With TASK, we obtain for regular As-As bond + N, near the Al₂O₃/In₀.₅Ga₀.₅As(001) interface, As-terminated (1.2 Å into the In0.5Ga0.5As from interface 1, the upper As-terminated (001) face of In0.5Ga0.5As against Al2O3) (remark: one site in one model; shallow levels aren't counted; includes a wider rearrangement of the stack) a thermodynamically stable charge state for EF at the In₀.₅Ga₀.₅As valence band maximum of 1 e and a thermodynamically stable charge state at EF = E_CBM in In₀.₅Ga₀.₅As of -1 e.